Calculated properties

crystal; case; functional; remark; average high-frequency dielectric constant ε_∞
monoclinic (P21/c) ZrO2 with La on 6.25% of the cation sites, Sc on 6.25% of the cation sites and compensating vacancies on 3.12% of the O sites; stress-free, one quasi-random Zr28La2Sc2O62 cell; HSE06; not checked against measurements; 4.42
Al,P-codoped polar orthorhombic Hf₀.₅Zr₀.₅O₂ (Pca2₁) with 3.12% Al and 3.12% P on the cation sites; zero stress, one Hf₁₅Zr₁₅AlPO₆₄ special quasirandom structure (SQS); HSE06; not checked against measurements; 4.42
orthorhombic Pca2_1 ZrO₂ with La and Sc on 3.12% and 3.12% of the cation sites and compensating V_O on 1.56% of the O sites; zero stress, one Zr₃₀LaScO₆₃ special quasirandom structure (SQS); r2SCAN+rVV10; not checked against measurements; 5.02
m-ZrO₂ (space group P21/c) with substitutional Al at 6.25% of cation sites and Cl at 3.12% of anion sites; zero stress, one Zr₃₀Al₂O₆₂Cl₂ special quasirandom structure (SQS); HSE06; not checked against measurements; 4.46
vacancy-compensated Sc-doped Hf₀.₂₅Zr₀.₇₅O₂ (monoclinic, P21/c) with 12.5% Sc on cation sites and 3.12% vacancies on O sites; zero stress, one Zr₂₁Hf₇Sc₄O₆₂ special quasirandom structure (SQS); LDA; not checked against measurements; 5.10
Sc,V-codoped polar orthorhombic HfO₂ (Pca2₁) with 9.38% Sc and 9.38% V on the cation sites; zero stress, one Hf₂₆Sc₃V₃O₆₄ special quasirandom structure (SQS); LDA; not checked against measurements; 5.65
tetragonal (P42/nmc) Hf0.25Zr0.75O2 with Al on 12.5% of the cation sites and compensating vacancies on 3.12% of the O sites; stress-free, one quasi-random Zr21Hf7Al4O62 cell; r2SCAN+rVV10; "not checked against measurements; the tetragonal cell is distorted, and is tetragonal only on average"; 4.76
P21/c ZrO₂ with 6.25% of the cations replaced by Ca and 12.5% by Ta; zero stress, one Zr₂₆Ta₄Ca₂O₆₄ special quasirandom structure (SQS); HSE06; not checked against measurements; 4.51
monoclinic (P21/c) Hf0.5Zr0.5O2 with Ba on 3.12% of the cation sites and Ta on 6.25% of the cation sites; stress-free, one quasi-random Zr15Hf14Ta2BaO64 cell; HSE06; not checked against measurements; 4.44
3.12 cat.% Sr-doped tetragonal ZrO₂ (P42/nmc) with 1.56% compensating plus 1.56% uncompensated vacancies on the O sites; zero stress, one Zr₃₁SrO₆₂ special quasirandom structure (SQS); PBEsol; not checked against measurements; 5.72
P21/c ZrO₂ co-doped with 12.5% Y and 6.25% Si on the cation sublattice, charge-compensated by vacancies on 3.12% of O sites; zero stress, one Zr₂₆Y₄Si₂O₆₂ special quasirandom structure (SQS); HSE06; "not checked against measurements; the monoclinic phase is strongly distorted"; 4.22
polar orthorhombic (Pca21) HfO2 with La on 12.5% of the cation sites, Si on 6.25% of the cation sites and compensating vacancies on 3.12% of the O sites; stress-free, one quasi-random Hf26La4Si2O62 cell; PBEsol; not checked against measurements; 4.95
ZrO₂:Eu (Pca2₁, 12.5% cation-site substitution, 3.12% of O sites vacant for charge balance); zero stress, one Zr₂₈Eu₄O₆₂ special quasirandom structure (SQS); r2SCAN+rVV10; "not checked against measurements; a more distorted form of the stress-free polar phase is lower"; 4.88
polar orthorhombic (Pca21) Hf0.5Zr0.5O2 with Mg on 6.25% of the cation sites and Nb on 12.5% of the cation sites; stress-free, one quasi-random Hf13Zr13Nb4Mg2O64 cell; PBEsol; not checked against measurements; 5.47
P42/nmc tetragonal ZrO₂:C (3.12% of anion sites) with charge-compensating V_O (3.12% of O sites); unstrained Zr₃₂C₂O₆₀ supercell; r2SCAN; not checked against measurements; 5.36
P21/c ZrO₂ with 3.12% of the cations replaced by La and 3.12% by V; zero stress, one Zr₃₀LaVO₆₄ special quasirandom structure (SQS); r2SCAN; not checked against measurements; 4.92